Simulation summary

| crystal | space group | theory | result |
|---|---|---|---|
| thallium cobalt actinium fluoride Tl2Co3AcF12 | R-3 | r2SCAN+U | Tl 6s PDOS at EF (states/eV/Tl atom) 0.065; Tl 6p PDOS at EF (states/eV/Tl atom) 0.014; Co 3d PDOS at EF (states/eV/Co atom) 1.20; Ac 6d PDOS at EF (states/eV/Ac atom) 0.004; Ac 5f PDOS at EF (states/eV/Ac atom) 0.001; F 2p PDOS at EF (states/eV/F atom) 0.059 |
| B2 MnNi | Pm-3m | r2SCAN | R(450 nm) 36 %; R(550 nm) 48 %; R(633 nm) 52 %; R(650 nm) 53 % |
| intermetallic La3YNi4 | Pmm2 | r2SCAN | R(450 nm) 54 %; R(550 nm) 57 %; R(633 nm) 56 %; R(650 nm) 56 % |
| CrO9P3 | P2_1/c | r2SCAN+U | effective electron mass in the a direction 1.4 m_0 |